compound & case & method & remark & result \\
\hline
(100) silicon substrate, originally bare with buckled dimers in a p(2×2) pattern, that has taken up 6.8 × 10¹⁴ HCl/cm² & recoil ejection of Cl from the surface, primary knock-on atom Cl in the topmost position, 1 Cl–Si bond to the slab, directed along the normal toward vacuum, 1.18 nm² cell, 0 K & PBEsol on r2SCAN geometries & the same calculation in r2SCAN missed its lab check on differences between elements' cohesive energies & frozen-atom removal energy (to take neutral Cl far away with every atom frozen) 4.69 eV \\
amorphous HfO2 with 6.7 OH per nm², then modified (added HF: 6.7 per nm²) & recoil ejection of H2O from the surface, H$_2$O kicked as a whole along the outward surface normal, no covalent bonds to the surface, H outermost, 1.19 nm² cell, 0 K & RPBE on r2SCAN geometries & not checked against measurements; a learned potential made the glass & frozen-atom removal energy (to take neutral H2O far away with every atom frozen) 0.67 eV \\
initially adsorbate-free TiN(100) slab with O added at an areal density of 22.4 nm⁻² & recoil ejection of O from the surface, PKA: outermost O with 2 O–Ti bonds to the surface, direction: outward normal, cell: 0.71 nm², temperature: 0 K & RPBE on r2SCAN geometries & not checked against measurements & frozen-atom removal energy (to take neutral O far away with every atom frozen) 8.25 eV \\